We ran r²SCAN on the (11-20) surface of YNiCuZn (R3m) (4.1 Å film) and found that its mean nearest-neighbour (NN) spacing is 2.476 Å, its geometric slab thickness excluding atomic radii is 2.333 Å and its minimum interatomic distance is 2.349 Å.
When the (001) facet of TiTa₂W₄ intermetallic (C2/m) (slab thickness = 21.3 Å) is calculated with r²SCAN, the mean nearest-neighbour (NN) spacing is 2.700 Å, the geometric slab thickness excluding atomic radii is 19.97 Å and the minimum interatomic distance is 2.531 Å.
We ran HSE06+D3 on a two-dimensional crystal of As₂O₃ (C2) (1 monolayer) and found that its mean nearest-neighbour (NN) spacing is 1.776 Å, its vertical height h between the lowest and highest atoms is 1.620 Å, its unit cell dimension a is 4.555 Å and its b lattice parameter is 8.589 Å.
We ran r²SCAN on the (11-20) surface of Hf3NbAl2 (P-3m1) (9.5 Å film) and found that its mean nearest-neighbour (NN) spacing is 2.811 Å, its geometric slab thickness excluding atomic radii is 7.328 Å and its minimum interatomic distance is 2.775 Å.
We ran r²SCAN on the (100) facet of V₅Ru₂Fe intermetallic (I4/mmm) (slab thickness = 4.1 Å) and found that its mean nearest-neighbour (NN) spacing is 2.367 Å, its geometric slab thickness excluding atomic radii is 2.249 Å and its minimum interatomic distance is 2.273 Å.
We ran r²SCAN on the (101̄0) facet of Y₃IrNi₂Al₃ intermetallic (P6̄2m) (slab thickness = 12.1 Å) and found that its mean nearest-neighbour (NN) spacing is 2.655 Å, its geometric slab thickness excluding atomic radii is 10.93 Å and its minimum interatomic distance is 2.522 Å.
We ran HSE06 on the (010) facet of YbBr₂ (ytterbium bromide) (Pnnm) (slab thickness = 16.9 Å) and found that its mean nearest-neighbour (NN) spacing is 2.845 Å, its geometric slab thickness excluding atomic radii is 16.42 Å and its minimum interatomic distance is 2.791 Å.
We ran PBEsol on the (110) facet of chalcopyrite CuGaSe₂ (slab thickness = 7.9 Å) and found that its mean nearest-neighbour (NN) spacing is 2.362 Å, its geometric slab thickness excluding atomic radii is 6.670 Å and its minimum interatomic distance is 2.309 Å.